First-principles data

r²SCAN+U predicts that MnF4 in No. 88 (at 300 K) has a median phonon MFP for thermal transport of 24 nm, a median phonon group velocity (heat-carrying modes) of 2.2 km s⁻¹ and a κ-weighted median phonon relaxation time of 8.8 ps.

r²SCAN+rVV10 and r²SCAN predicts that ordered Mg0.5Zn0.5Te in No. 122 has a Frohlich constant for electrons of 0.396, an electron polaron binding energy Ep of 12 meV, an electron polaron mass of 0.17 m_0, a hole–LO-phonon Fröhlich coupling αh of 0.832, a binding energy of the hole polaron of 25 meV and an average longitudinal optical (LO) phonon energy of 30 meV.

r2SCAN predicts that zircon-type LuVO4 (at 300 K) has a median phonon MFP for thermal transport of 28 nm, a median phonon group velocity (heat-carrying modes) of 2.8 km s⁻¹ and a κ-weighted median phonon relaxation time of 8.5 ps.

HSE06 gives MgZn2S3 in No. 44 a high-frequency relative permittivity of 4.62, a refractive index (RI) of 2.15, a birefringence of 0.015, a reflectance R (hν < Eg) of 0.133 and an electronic polarizability of 16.1 Å³ per formula unit.